Computed values

Crystal	Space group	Theory	Result
Cs3Ba2NpS6	#12	r2SCAN+rVV10	net moment 0.00 μB per atom
Ba5(O2)(PO4)3	#176	r2SCAN shifted to the HSE06 gap	calculated onset above band gap 0.43 eV; onset of direct absorption at 10 per μm 7.32 eV; direct absorption at 589 nm 0.00 per μm; efficiency of an ideal solar cell 0.5 μm thick by direct absorption 2.0 %
Ag5Zn2Ga2	P-1	r²SCAN	reflectance (450 nm) 75 %; reflectance (550 nm) 77 %; reflectance (633 nm) 78 %; reflectance (650 nm) 78 %
SbAs2Se6	#15	r2SCAN+rVV10	resistivity times mean free path along worst axis 91.1 ×10⁻¹⁶ Ω m²